PW6B95-D3(BJ)//ωB97X-D3(BJ) gives the reactant complex of the gas-phase insertion TaBr5 + SiHCl → Ta(SiHBrCl)Br4 (singlet) (remark: not checked against measurements) a ΔH(298 K) relative to separated reactants of -117.6 kJ/mol.
PW6B95-D3(BJ)//ωB97X-D3(BJ) predicts that the product complex of the gas-phase protolysis TaCp(CO)4 + CH3OH → Ta(CH3O)(CO)4 + CpH (singlet state) (remark: not checked against measurements) has a ΔH(298 K) relative to separated reactants of 89.3 kJ/mol.
ωB97M-V//ωB97X-D3(BJ) gives the reactant complex of the gas-phase ligand exchange SiCl2(CH3)2 + Al(CH3)3 → SiCl(CH3)3 + Al(CH3)2Cl (singlet) (remark: not checked against measurements) a ΔH(298 K) relative to separated reactants of -30.8 kJ/mol.
PW6B95-D3(BJ)//ωB97X-D3(BJ) gives the product complex of the gas-phase ligand exchange Ti(N(CH3)2)2Cl2 + AlCl3 → Ti(N(CH3)2)Cl3 + Al(N(CH3)2)Cl2 (singlet state) (remark: not checked against measurements) a ΔH(298 K) relative to separated reactants of -158.0 kJ/mol.